formula; system; theory; remark; result
CH3N(CH)NH adsorbed on the Pt(111) surface; -; rev-vdW-DF2; -; "net Bader charge of the adsorbate 0.07 e; work function change upon adsorption at one adsorbate per 1.29 nm² -1.50 eV; ω_max of the adsorbate (harmonic) 3370 cm-1"
propane adsorbed on α-cristobalite SiO2(101) with 4.9 single silanols per nm²; adsorbed without dissociation, 0.61/nm²; r2SCAN+rVV10; -; "net Bader charge of the adsorbate 0.00 e; adsorbate-induced shift of the vacuum level -0.05 eV"
SiMe3(NMe2) adsorbed on fluorinated anatase TiO2(101), with 5.2 terminal F and 5.2 bridging F per nm²; adsorbed without dissociation, 0.86/nm²; r2SCAN+rVV10; the gap nearly closes, so it's sensitive to the cell and method; "net Bader charge of the adsorbate 0.55 e; adsorbate-induced shift of the vacuum level -1.83 eV; magnitude of the net Hirshfeld spin moment on the adsorbate 0.52 μ_B"
H2 on chlorinated monoclinic HfO2(-111) with 2.3 terminal and 6.9 bridging Cl per nm²; adsorbed without dissociation, 0.76/nm²; r2SCAN+rVV10; -; "net Bader charge of the adsorbate 0.00 e; adsorbate-induced shift of the vacuum level -0.01 eV"
HN(CH3)2 adsorbed on Si-terminated tetragonal MoSi2(112) precovered with 2.4 N(CH3)2 per nm²; 1.24 nm² surface supercell; rev-vdW-DF2; -; "net Bader charge of the adsorbate -0.02 e; ΔΦ (after minus before adsorption) -0.64 eV; ω_max of the adsorbate (harmonic) 3317 cm-1"
H2O2 adsorbed on bare α-Al2O3(0001); coverage 0.73 per nm², intact; r2SCAN+rVV10; -; "net Bader charge of the adsorbate -0.05 e; adsorbate-induced shift of the vacuum level 0.07 eV"
CHCCCHCC adsorbed on Ru(10-11); -; rev-vdW-DF2; -; "net Bader charge of the adsorbate -1.34 e; work function change upon adsorption at one adsorbate per 0.93 nm² -0.53 eV; ω_max of the adsorbate (harmonic) 3031 cm-1"
AlI2 adsorbate on RuAl(100), Al-terminated; -; rev-vdW-DF2; -; "net Bader charge of the adsorbate -1.00 e; work function change upon adsorption at one adsorbate per 1.07 nm² 0.62 eV; ω_max of the adsorbate (harmonic) 268 cm-1"
atomic B adsorbed on Si-terminated NbSi2(10-12); -; rev-vdW-DF2; -; "net Bader charge of the adsorbate -1.73 e; work function change upon adsorption at one adsorbate per 1.53 nm² -0.09 eV; ω_max of the adsorbate (harmonic) 635 cm-1"
WHCp adsorbed on W(110); -; rev-vdW-DF2; -; "net Bader charge of the adsorbate -0.23 e; work function change upon adsorption at one adsorbate per 1.14 nm² -0.78 eV; ω_max of the adsorbate (harmonic) 3156 cm-1"
SiH2(NMe2)2 adsorbed on Si(100)-(2×1), with one Cl on each dimer atom; adsorbed without dissociation, 0.85/nm²; r2SCAN+rVV10; -; "net Bader charge of the adsorbate 0.01 e; adsorbate-induced shift of the vacuum level 0.21 eV"
CF2 adsorbed on the Cu(111) surface; -; rev-vdW-DF2; -; "net Bader charge of the adsorbate -0.37 e; work function change upon adsorption at one adsorbate per 0.9 nm² 0.13 eV; ω_max of the adsorbate (harmonic) 1015 cm-1"
atomic Br adsorbed on Mo(110) precovered with 14.3 Si per nm²; 1.12 nm² cell; rev-vdW-DF2; -; "net Bader charge of the adsorbate -0.61 e; ΔΦ (after minus before adsorption) -0.05 eV; ω_max of the adsorbate (harmonic) 184 cm-1"
SiMe3(OH) adsorbed on bare cubic TaN(100), distorted; coverage 0.65 per nm², intact; r2SCAN+rVV10; "the thin slab distorts; the surface is metastable, as it has a lower form; at best metastable, as a reacted form is lower in r2SCAN+rVV10"; "net Bader charge of the adsorbate -0.03 e; change in surface work function due to the adsorbate -0.64 eV"
O2/β-Mo2N(001) adsorption system, bare surface; adsorbed without dissociation, 0.69/nm²; r2SCAN+rVV10; "the surface is metastable, as it has a lower form; at best metastable, as a reacted form is lower in r2SCAN+rVV10"; "net Bader charge of the adsorbate -1.13 e; change in surface work function due to the adsorbate 0.32 eV; magnitude of the net Hirshfeld spin moment on the adsorbate 0.00 μ_B"
CH3CH(CH3)NCHCNC(CH3)CH3 adsorbate on NiSi2(111), Si-terminated; -; rev-vdW-DF2; -; "net Bader charge of the adsorbate -2.19 e; work function change upon adsorption at one adsorbate per 1.54 nm² -0.80 eV; ω_max of the adsorbate (harmonic) 3022 cm-1"
c-CCCH2CH2CHCHCH2CH/Rh(211); -; rev-vdW-DF2; -; "net Bader charge of the adsorbate -0.35 e; work function change upon adsorption at one adsorbate per 1.07 nm² -0.91 eV; ω_max of the adsorbate (harmonic) 3044 cm-1"
SiH3Cl on Ir(111) with one fcc-hollow O per four surface Ir atoms in a (2×2) arrangement; adsorbed without dissociation, 0.98/nm²; r2SCAN+rVV10; at best metastable, as a reacted form is lower in r2SCAN+rVV10; "net Bader charge of the adsorbate 0.12 e; change in surface work function due to the adsorbate -0.80 eV"
CH2N adsorbate on Al3Ti(110), Al-terminated; -; rev-vdW-DF2; -; "net Bader charge of the adsorbate -1.68 e; work function change upon adsorption at one adsorbate per 1.4 nm² -0.18 eV; ω_max of the adsorbate (harmonic) 3008 cm-1"
SiBr2N(CH3)2 adsorbed on Si-terminated HfSi(210) (axes b < c < a); -; rev-vdW-DF2; "a bond is so stretched that an adsorbate may be little more than its pieces; some starts fell apart, so it may be short-lived"; "net Bader charge of the adsorbate -0.97 e; work function change upon adsorption at one adsorbate per 1.07 nm² 0.02 eV; ω_max of the adsorbate (harmonic) 3069 cm-1"
CH2OH/TiN(100) with mixed N/Ti termination; -; rev-vdW-DF2; -; "net Bader charge of the adsorbate -0.57 e; work function change upon adsorption at one adsorbate per 1.07 nm² -0.06 eV; ω_max of the adsorbate (harmonic) 3657 cm-1"
HfF4 adsorbed on 4H-SiC(0001), with one OH on each top Si atom; coverage 1.02 per nm², intact; r2SCAN+rVV10; an idealized termination; "net Bader charge of the adsorbate -0.08 e; adsorbate-induced shift of the vacuum level 1.65 eV"
SiH3(NiPr2) adsorbed on the clean NiAl(110) surface; adsorbed without dissociation, 1.08/nm²; r2SCAN+rVV10; partly dissociated, with a bond stretched by over 18%; "net Bader charge of the adsorbate -0.20 e; change in surface work function due to the adsorbate -1.07 eV"
H2O2/β-Si3N4(0001) with 6.0 OH and 6.0 NH per nm²; adsorbed without dissociation, 0.67/nm²; r2SCAN+rVV10; the surface is metastable, as it has a lower form; "net Bader charge of the adsorbate -0.01 e; adsorbate-induced shift of the vacuum level -0.23 eV"
AlCl3 on fluorinated cubic bixbyite In2O3(111) at 10.1 F nm⁻²; adsorbed without dissociation, 0.56/nm²; r2SCAN+rVV10; "one of several forms of this termination; a bond of the surface opens"; "net Bader charge of the adsorbate 0.19 e; adsorbate-induced shift of the vacuum level 0.13 eV"
CH2CCH adsorbed on Co(0001); -; rev-vdW-DF2; -; "net Bader charge of the adsorbate -0.73 e; work function change upon adsorption at one adsorbate per 0.85 nm² -0.57 eV; ω_max of the adsorbate (harmonic) 3065 cm-1"
(2,4-dimethylpentadienyl)(ethylcyclopentadienyl)ruthenium adsorbed on bare Cu2O(111); adsorbed without dissociation, 0.81/nm²; r2SCAN+rVV10; the surface is metastable, as it has a lower form; "net Bader charge of the adsorbate 0.17 e; adsorbate-induced shift of the vacuum level -1.73 eV"
ring-C6 adsorbed on Si-terminated Mo3Si(110); ring-C6: a ring of bare carbon atoms; rev-vdW-DF2; -; "net Bader charge of the adsorbate -3.24 e; work function change upon adsorption at one adsorbate per 1.35 nm² 0.16 eV; ω_max of the adsorbate (harmonic) 1234 cm-1"
CCCCC adsorbed on Si-terminated MnP-type RhSi(011) (axes b < a < c); -; rev-vdW-DF2; -; "net Bader charge of the adsorbate -2.24 e; work function change upon adsorption at one adsorbate per 1.58 nm² 0.11 eV; ω_max of the adsorbate (harmonic) 1845 cm-1"
HfCl4 on the GaN(0001) surface with three Cl atoms per four top-layer Ga; adsorbed without dissociation, 0.95/nm²; r2SCAN+rVV10; "the slab has an unscreened polarization field; a bond of the surface opens"; "net Bader charge of the adsorbate 0.08 e; adsorbate-induced shift of the vacuum level 0.86 eV"
CH3N(CH3)CH2CH2NCH3/NiSi(111) with mixed Ni/Si termination; -; rev-vdW-DF2; -; "net Bader charge of the adsorbate -0.73 e; work function change upon adsorption at one adsorbate per 1.16 nm² -1.29 eV; ω_max of the adsorbate (harmonic) 3042 cm-1"
Cl atom adsorbed on a clean rutile SnO2(110) slab; coverage of 0.78 nm⁻²; r2SCAN+rVV10; -; "net Bader charge of the adsorbate -0.35 e; adsorbate-induced shift of the vacuum level 0.02 eV; magnitude of the net Hirshfeld spin moment on the adsorbate 0.37 μ_B"